First-principles data

According to hybrid DFT (HSE06), the Ga_Al–C_N center in 2H-AlN (charge +1, spin 1, about C1 symmetry, nucleus: N with 3 Al at 1.89 to 1.90 Å and 1 Ga at 1.94 Å, 3.11 Å from the atom with the most spin) has a ¹⁴N Fermi contact hyperfine constant of 2.02 MHz, an axial part b of the ¹⁴N hyperfine interaction (A∥ = a_iso + 2b) of 2.19 MHz, a quadrupolar coupling constant CQ for nitrogen-14 of 1.41 MHz, a quadrupole asymmetry parameter of 0.19, a N↑ − N↓ in the atom's Voronoi cell of 0.077 electrons and a s-projected spin magnetization within the atom's PAW sphere of 0.003 electrons.
At the HISS level, interstitial F near the a-HfO2/a-In3GaZn2O8 interface (0.6 Å into the amorphous HfO2 from interface 2, bonded to 1 Hf at charge +1, bonded to 2 Hf at charge -1, Fermi level at the VBM of amorphous In3GaZn2O8, against F2 molecules) (remark: one site in one model; includes a wider rearrangement of the stack; not converged with the cell's size; not checked against measurements) shows a formation energy of the 0 charge state of -0.86 eV and a formation energy of the -1 charge state of 0.56 eV.
At the r2SCAN+rVV10//rev-vdW-DF2 level, the decomposition of surface-bound CH2OH to surface-bound CHOH and hydrogen adatom on Ir(100) (remark: not checked against measurements) shows a reaction energy relative to isolated adsorbed species, without coadsorbate interactions of -0.64 eV.
According to DFT (r2SCAN), Al on C's site next to interstitial H in C [Fd-3m] (net spin 1 μB at charge -1 and 0 μB at charge -2) (remark: the pair isn't bound at some charges; such barriers missed their lab check, and real ones can be far lower) has a classical electron trapping barrier from configuration-coordinate potential energy curves, defect charge -1 before capture of 0.03 eV and a Marcus barrier height for electron trapping at the defect with charge -1 of 0.03 eV.